Q: What does GGA-PBEsol give for In2Al2PSb2As in C2?
A: The bulk modulus B is 58 GPa.

Q: What does MACE-MPA-0 (machine-learned potential) give for Sc2Te in P-3m1?
A: The bulk modulus B is 50 GPa.

Task: estimate the PET-OMat-S (machine-learned potential) result for LaTi2Ni in P4/mmm.
Answer: bulk modulus B 70 GPa

Q: What does HSE06 give for BaPdBi2 in Cmcm?
A: The bulk modulus B is 52 GPa.

Task: estimate the GGA-PBEsol result for Cd2PtAg in P4/mmm.
Answer: bulk modulus B 122 GPa

Task: estimate the GGA-PBEsol result for Al4As3Sb in Amm2.
Answer: bulk modulus B 66 GPa

Q: What does LDA give for SrCaGe in F-43m?
A: The bulk modulus B is 36 GPa.

Q: What does HSE06 give for CrMoRu in Imma?
A: The bulk modulus B is 285 GPa.

Q: What does MACE-MPA-0 (machine-learned potential) give for LaFeNiSi2 in I-4m2?
A: The bulk modulus B is 106 GPa.

Q: What does PET-MAD-S 1.6+D3(BJ) (machine-learned potential) give for GaClBrI in P2_1/m?
A: The bulk modulus B is 7 GPa.

Task: estimate the PET-OMat-S (machine-learned potential) result for CuIrS2 in P21/m.
Answer: bulk modulus B 96 GPa

Task: estimate the r²SCAN result for TiNiCuAl in F-43m.
Answer: bulk modulus B 165 GPa

Task: estimate the HSE06 result for BaMgTl2Cl6 in R-3.
Answer: bulk modulus B 21 GPa

Q: What does rVV10 give for RuSF in P3m1?
A: The bulk modulus B is 57 GPa.

Q: What does PET-OMAD-S (machine-learned potential) give for CuSi2P3 in Imm2?
A: The bulk modulus B is 102 GPa.

Task: estimate the GGA-PBEsol result for Rh2Sn3Si in Fmm2.
Answer: bulk modulus B 138 GPa

Q: What does GGA-PBEsol give for Ca3MgPBiI2 in Pm?
A: The bulk modulus B is 29 GPa.

Task: estimate the LDA result for K2PbSnP2 in P3m1.
Answer: bulk modulus B 32 GPa

Task: estimate the r²SCAN result for t-hafnium oxide (external pressure of 2.5 GPa).
Answer: bulk modulus B 218 GPa
Measurements on HfO2 (PbCl2 type, Pnma) at ambient pressure find a bulk modulus of 340 GPa.

Task: estimate the GGA-PBEsol result for Ge4S2SeTe in Cm.
Answer: bulk modulus B 47 GPa

Q: What does PET-MAD-S 1.6+D3(BJ) (machine-learned potential) give for Ga5AsSb4 in Cm?
A: The bulk modulus B is 54 GPa.

Task: estimate the GGA-PBEsol result for HfZrGe2As2 in P4mm.
Answer: bulk modulus B 123 GPa

Q: What does GGA-PBEsol give for ScInAl2N4 in Cm?
A: The bulk modulus B is 213 GPa.

Task: estimate the SevenNet-l3i5 (machine-learned potential) result for TiMo2 in Fd-3m.
Answer: bulk modulus B 203 GPa

Task: estimate the r²SCAN result for TaPtGa in F-43m.
Answer: bulk modulus B 194 GPa

Task: estimate the GGA-PBEsol result for Al2GeTe in I-42d.
Answer: bulk modulus B 54 GPa

Task: estimate the HSE06 result for lutetium stannate in C2/m.
Answer: bulk modulus B 125 GPa

Q: What does MACE-MPA-0 (machine-learned potential) give for Y2RuSi in Amm2?
A: The bulk modulus B is 76 GPa.

Q: What does GGA-PBEsol give for ScPt5Si in P4/mmm?
A: The bulk modulus B is 229 GPa.

Q: What does r²SCAN give for Ba2Pt3Ga in Pmm2?
A: The bulk modulus B is 71 GPa.

Task: estimate the SevenNet-0 (machine-learned potential) result for PbNbP2O8 in C2/m.
Answer: bulk modulus B 41 GPa

Q: What does vdW-DF give for LiYAuTl in F-43m?
A: The bulk modulus B is 64 GPa.